Simulation summary

orthorhombic SiS₂ (110) grown on cubic BaO (100), lattice match 2 by r²SCAN+rVV10 with HSE06 band edges -> valence-band edge of SiS₂ above that of BaO -2.51 eV, conduction-band edge of SiS₂ above that of BaO -1.86 eV